the Si adatom on Si-terminated MnP-type PdSi(100), ideal cut
functional: RPBE
remark: not checked against measurements; another, rearranged cut of this plane is lower; this ideal face wouldn't be stable in equilibrium
E$_f$^eff at 300 °C (relative to stoichiometric bulk): -0.70 eV

CuAl in C2/m, No. 12, interstitial Al, lattice parameter β = 125 deg
functional: RPBE
remark: not checked against measurements; its lowest form is Al on Cu's site plus Cu interstitial
effective formation energy at 300 °C and exact stoichiometry: 0.82 eV
complex binding energy (Al on Cu's site and Cu interstitial, energy released on pairing): 0.09 eV

Ni$_5$Al$_3$ in Cmmm, No. 65, interstitial Ni, cell chosen so that a < b
functional: RPBE
remark: not checked against measurements
effective formation energy at 300 °C and exact stoichiometry: 3.35 eV

the Li vacancy on Li-terminated L12 Al3Li(100), top atoms shifted to the lowest form found in the cut's own cell
functional: DFT (r2SCAN)
remark: not checked against measurements; its lowest form is Al vacancy plus Al on Li's site; this form of the face wouldn't be stable in equilibrium
E$_f$^eff at 300 °C (relative to stoichiometric bulk): 0.29 eV

the Sc adatom on Al-terminated CsCl-type ScAl(100), ideal cut, lowest-energy termination
functional: RPBE
remark: not checked against measurements; its lowest form is Sc on Al's site plus Al adatom; uses lower magnetic states in which it wasn't relaxed
E$_f$^eff at 300 °C (relative to stoichiometric bulk): 0.55 eV

Al$_2$Sc in Fd-3m, No. 227, vacancy on the Al sublattice
functional: RPBE
remark: the same calculation in r2SCAN missed its lab check on diffusion in compounds
effective formation energy at 300 °C and exact stoichiometry: 1.39 eV

TiSi in Pnma, No. 62, V_TiV_Si
functional: DFT (r2SCAN)
remark: this method missed its lab check on diffusion in compounds; uses lower magnetic states in which it wasn't relaxed
effective formation energy at 300 °C and exact stoichiometry: 3.74 eV

CuAl$_2$ in I4/mcm, No. 140, interstitial Al
functional: RPBE
remark: not checked against measurements; its lowest form is Al on Cu's site plus Cu interstitial
effective formation energy at 300 °C and exact stoichiometry: 1.29 eV
complex binding energy (Al on Cu's site and Cu interstitial, energy released on pairing): 0.30 eV

Al$_3$Zr in Pm-3m, No. 221, vacancy on the Zr sublattice
functional: DFT (PBEsol)
remark: the same calculation in r2SCAN missed its lab check on diffusion in compounds
effective formation energy at 300 °C and exact stoichiometry: 0.77 eV

scandium vacancy on the (211) surface of AuCu3-type Al$_3$Sc with mixed Al/Sc termination, ideal bulk truncation, energetically most favorable termination
functional: DFT (r2SCAN)
remark: not checked against measurements
E$_f$^eff at 300 °C (relative to stoichiometric bulk): 0.64 eV

Si adatom on Zr$_2$Si(101) (CuAl$_2$ prototype, Si/Zr termination), ideal bulk truncation, energetically most favorable termination
functional: RPBE
remark: not checked against measurements; this ideal face wouldn't be stable in equilibrium
E$_f$^eff at 300 °C (relative to stoichiometric bulk): -0.89 eV

the Al adatom on Al/La-terminated C15 Al2La(111), top atoms shifted to the lowest form found in the cut's own cell
functional: DFT (PBEsol)
remark: not checked against measurements
E$_f$^eff at 300 °C (relative to stoichiometric bulk): 0.22 eV